Computed values

Q: What does GGA-PBEsol give for the (11-20) facet of rhombohedral RuCo (R-3m, no. 166) (slab thickness = 7.7 Å) (remark: not the ground state)?
A: The surface energy is 3.0 J/m².

Q: What does GGA-PBE give for the (110) surface of B2 CoGa (Pm-3m) (6.1 Å film)?
A: The surface energy is 1.5 J/m².

Q: What does MACE-MPA-0+D3(BJ) (machine-learned potential) give for the (11-20) facet of trigonal ordered Mg0.25Zn0.75O (P3m1, no. 156) (slab thickness = 8.1 Å)?
A: The surface energy is 1.4 J/m².

Q: What does PET-OMat-S (machine-learned potential) give for the (001) surface of Co2P (Pnma) (6.5 Å film)?
A: The surface energy is 1.8 J/m².

Task: estimate the revPBE result for the (1 0 0) facet of orthorhombic rhodium ditelluride (Pnnm, no. 58) (slab thickness = 13.5 Å) (remark: doubtful: it includes the strain energy of another functional's geometry).
Answer: surface energy 0.8 J/m²

Q: What does GGA-PBEsol give for the (0 0 1) facet of orthorhombic WCr2Si6 (C222, no. 21) (slab thickness = 12.8 Å) (remark: doubtful)?
A: The surface energy is 2.1 J/m².

Q: What does GGA-PBEsol give for the (11-20) facet of rhombohedral PbCdTe2 (R-3m, no. 166) (slab thickness = 6.6 Å)?
A: The surface energy is 0.4 J/m².

Q: What does GGA-PBE give for the (0 1 0) facet of monoclinic CuGaSSe (Cc, no. 9) (slab thickness = 7.7 Å) (remark: doubtful: it includes the strain energy of another functional's geometry)?
A: The surface energy is 0.3 J/m².

Task: estimate the PET-OMat-S (machine-learned potential) result for the (10-10) facet of hexagonal zirconium(III) nitride (P63/mmc, no. 194) (slab thickness = 5.5 Å).
Answer: surface energy 1.5 J/m²

Task: estimate the GGA-PBE result for the (110) surface of WGe2 (I4/mmm) (11.7 Å film).
Answer: surface energy 1.6 J/m²

Q: What does DFT-LDA give for the (1 1 0) facet of cubic MnFe (Pm-3m, no. 221) (slab thickness = 5.8 Å) (remark: doubtful)?
A: The surface energy is 3.3 J/m².

Experiment gives SiO2 (phase not stated) a mean surface energy of 0.287 J/m² (surface free energy in vacuo).
Q: What does AM05 give for the (1 0 0) facet of low cristobalite (silicon(IV) oxide) (slab thickness = 5.0 Å) (remark: doubtful: it includes the strain energy of another functional's geometry)?
A: The surface energy is 0.6 J/m².